We ran HSE on Rb₃Fe₂GaO₆ [P2₁] and found that its formation energy is -1.78 eV/atom.
When BaMgB8 [P4mm] is calculated with r²SCAN, the formation energy is -0.27 eV/atom.
When boron monoxide [Pnnm] is calculated with r2SCAN+rVV10, the formation energy is -1.95 eV/atom.
We ran r²SCAN on BaAgZnO3 [Cmcm] and found that its formation energy is -1.56 eV/atom.
When Co4Sn5 [P4/mmm] is calculated with r²SCAN, the formation energy is 0.31 eV/atom.
We ran r2SCAN+rVV10 on CuPI₅ [P-42m] and found that its formation energy is 0.07 eV/atom.
We ran GGA-PBEsol on V₆CSb₂Te₂ [R-3m] and found that its formation energy is -0.21 eV/atom.
We ran r2SCAN+rVV10 on MoGe₃P₅ [P-1] and found that its formation energy is -0.12 eV/atom.